Simulation summary

ordered AgZnAl0.5Ga0.5Te3 (P1) | mBJ (remark: doubtful) | harmonic mean of the directional hole effective masses 0.730 m0
AgBiOSe (P4/nmm) | optB86b-vdW | harmonic mean of the directional hole effective masses 0.403 m0
Mg2GeTe4 (I-42m) | DFT (PBEsol) (remark: doubtful) | harmonic mean of the directional hole effective masses 0.635 m0
LuTeCl (P4/nmm) | r2SCAN meta-GGA | harmonic mean of the directional hole effective masses 0.353 m0 | shear modulus (VRH average) 32.67 GPa | aggregate Young's modulus Y (VRH) 84.83 GPa | elastic constant C11 99.95 GPa | elastic constant C12 64.92 GPa
strontium palladium oxide (Sr2PdO4) (Cmmm) | DFT-LDA | harmonic mean of the directional hole effective masses 1.442 m0 | shear modulus (VRH average) 49.14 GPa | aggregate Young's modulus Y (VRH) 127.5 GPa | Poisson's ratio νH in the Hill approximation 0.297 | polycrystalline P-wave velocity 5.745 km s⁻¹
Pb2Hg2Se3Te (P3m1) | r2SCAN meta-GGA | harmonic mean of the directional hole effective masses 0.571 m0
MgGeAs2O8 (C2/m) | MVS (remark: doubtful) | harmonic mean of the directional hole effective masses 2.019 m0
MgScGaO4 (Imma) | DFT-LDA | harmonic mean of the directional hole effective masses 1.131 m0
calcium magnesium phosphide (CaMg5P4) (P-3m1) | vdW-DF3-opt2 | harmonic mean of the directional hole effective masses 0.318 m0 | shear modulus (VRH average) 34.96 GPa | aggregate Young's modulus Y (VRH) 88.04 GPa | elastic constant C11 116.2 GPa | elastic constant C12 48.96 GPa
silver cadmium aluminum sulfide (AgCd2AlS4) (I-42m) | AM05 (remark: doubtful) | harmonic mean of the directional hole effective masses 0.700 m0
indium gallium nitride (In2GaN3) (P-3m1) | GLLB-SC | harmonic mean of the directional hole effective masses 0.676 m0
rubidium cesium zinc oxide (RbCsZnO2) (I4mm) | DFT-LDA | harmonic mean of the directional hole effective masses 1.658 m0